Calculated properties

Crystal & Symmetry & System & Functional & Remark & Result \\
\hline
Ga3N2P & Cmc21 & - & PBEsol & - & harmonic average of the effective mass of holes over crystal directions 0.375 m₀ \\
Sn3PtS7Te & R3m & +2% uniaxial strain along [0001] & PBEsol & - & harmonic average of the effective mass of holes over crystal directions 0.808 m₀; strain energy 2.615 meV per atom; σ_uniaxial (tensile > 0) 1.808 GPa \\
CsKIn2F6 & R3 & - & LDA & - & harmonic average of the effective mass of holes over crystal directions 1.671 m₀ \\
h-BN & - & +1.5% [1-100] uniaxial strain, lateral dimensions fixed & non-SCC DFTB+LJ (tight binding) & doubtful & harmonic average of the effective mass of holes over crystal directions 0.965 m₀ \\